TiVO4 (Cmmm), (010) plane strained biaxially by +1%, remaining dimensions unchanged; DFT (PBEsol); electronic density of states near the Fermi level (within about 0.2 eV) 0.497 states/eV per atom; degree of spin polarisation around E_F 99.01 %; largest atomic spin magnetic moment 0.751 Bohr magnetons; strain energy per atom 3.892 meV/atom; mean in-plane normal stress in the tension-positive convention 6.120 GPa
simple cubic Sn; DFT (PBE); electronic density of states near the Fermi level (within about 0.2 eV) 0.602 states/eV per atom; avg. Fermi velocity v_F 13.01 10⁵ m/s; G_H 13.53 GPa; Young's modulus (Voigt–Reuss–Hill average) 36.96 GPa; c11 113.8 GPa; c12 12.02 GPa [experimental value: Sn (I41/amd): Young's modulus = 45 GPa (293 K); Sn (β, I41/amd): shear modulus = 18.4 GPa (293 K)]
Au2GaAl3 (Pmmm); PBE+D3(BJ); electronic density of states near the Fermi level (within about 0.2 eV) 0.366 states/eV per atom
ScSr2VO6 (P4/mmm), external pressure of 4 GPa; DFT (PBE); electronic density of states near the Fermi level (within about 0.2 eV) 0.124 states/eV per atom
Ru2PtNi (C2/m); DFT (PBEsol); electronic density of states near the Fermi level (within about 0.2 eV) 1.490 states/eV per atom; avg. Fermi velocity v_F 2.991 10⁵ m/s
TiNbN2 (Pmm2); r2SCAN meta-GGA; electronic density of states near the Fermi level (within about 0.2 eV) 0.591 states/eV per atom; avg. Fermi velocity v_F 2.854 10⁵ m/s
Zn4ZrSb2As2 (P4/mmm); r2SCAN+SOC; electronic density of states near the Fermi level (within about 0.2 eV) 0.270 states/eV per atom
Cu3Al (P4/mmm); r2SCAN meta-GGA; electronic density of states near the Fermi level (within about 0.2 eV) 0.291 states/eV per atom; avg. Fermi velocity v_F 10.54 10⁵ m/s
HfTe2 (P-3m1), +2.4% uniaxial strain along [0001], other dimensions held; PBE+D3(BJ); electronic density of states near the Fermi level (within about 0.2 eV) 0.296 states/eV per atom; avg. Fermi velocity v_F 5.059 10⁵ m/s; strain energy per atom 2.446 meV/atom; tension-positive uniaxial stress 1.049 GPa
PtSi (Pm-3m), lattice fixed to that of CoSi; DFT (PBE); electronic density of states near the Fermi level (within about 0.2 eV) 0.214 states/eV per atom; avg. Fermi velocity v_F 11.84 10⁵ m/s; G_H 74.96 GPa; Young's modulus (Voigt–Reuss–Hill average) 217.0 GPa; c11 688.9 GPa; c12 683.3 GPa
VTaN2 (P-3m1); DFT (PBEsol); electronic density of states near the Fermi level (within about 0.2 eV) 0.414 states/eV per atom; avg. Fermi velocity v_F 2.912 10⁵ m/s
TaTi3Si3Ge (Pm); WC; electronic density of states near the Fermi level (within about 0.2 eV) 0.595 states/eV per atom
BiRuO3 (R3c); DFT (PBE); electronic density of states near the Fermi level (within about 0.2 eV) 0.618 states/eV per atom
cubic Laves phase ZrV2, biaxially strained by +1.2% in the (001) plane; DFT (PBEsol); electronic density of states near the Fermi level (within about 0.2 eV) 1.902 states/eV per atom; strain energy per atom 1.604 meV/atom; mean in-plane normal stress in the tension-positive convention 1.162 GPa
Ba2ZrOsO6 (Fm-3m), external pressure of 1.5 GPa; DFT (PBE); electronic density of states near the Fermi level (within about 0.2 eV) 0.245 states/eV per atom; largest atomic spin magnetic moment 1.292 Bohr magnetons
rock-salt TiC (Fm-3m); AM05; electronic density of states near the Fermi level (within about 0.2 eV) 0.150 states/eV per atom; avg. Fermi velocity v_F 5.627 10⁵ m/s